DFT results

[PBEsol on HSE06 geometries] HfO2 (space group Pca21), F on O's site next to La on Hf's site, charge -1, spin 1/2, on the O site with 3 Hf at a mean 2.10 Å, about C1 symmetry, nucleus: O with 4 Hf at 2.12 to 2.22 Å, 2.12 Å from the atom with the most spin (remark: this charge is never the stable one; the electron may be partly the host's own): a_iso(¹⁷O) = -6.10 MHz, axial component of the ¹⁷O hyperfine tensor, (A∥ − A_iso)/2 = -6.60 MHz, e²qQ/h for ¹⁷O = 0.84 MHz, net unpaired spin inside the atomic Voronoi polyhedron = 0.088 electrons
[r2SCAN+rVV10] slab model of the orthorhombic Pca21 Hf0.5Zr0.5O2 (011) surface (free-standing, 8 cation layers), P ∥ c, Hf/Zr layer-ordered, ε = -3% biaxial, 1 OH⁻ on the +P face and 1 H⁺ on the −P face per 35 Å² (remark: not checked against measurements; it may have no barrier to the lower form; only metastable): E_surf (mean of both faces, relative to the equally strained crystal and free H2O at 0 K) = 1.36 J/m2, relative energy vs. unstrained bulk monoclinic P21/c phase and free H2O at 0 K = 489.3 meV per cation, ΔE above the lowest-energy configuration found for the same film = 14 meV per cation
[PBEsol + Landauer transport] Mn substituting for Cu at the Σ5 (310)[001] symmetric tilt grain boundary in θ-CuAl2, with 1.1 solute atoms per square nanometre (remark: the same calculation in r2SCAN missed its lab check on pure metals' clean boundaries; may include another fault beside the boundary; the solute hardly binds there; the solute's site lies off the boundary plane; the functionals differ widely on the added resistance; what a magnetic solute adds depends strongly on the functional; the functionals differ on the solute's moment; may not be converged): change in specific resistance relative to the clean grain boundary = 0.171 fΩ m², specific resistance = 0.618 fΩ m², mean electron reflection probability = 37.2 %, Landauer–Büttiker conductance per unit area = 0.6013 ×10¹⁵ S/m²
[PBEsol on r2SCAN geometries] W2C (space group P-31m), Mg-for-W substitution (remark: not checked against measurements): Mg impurity formation energy, referenced to bulk Mg and bulk W = 0.32 eV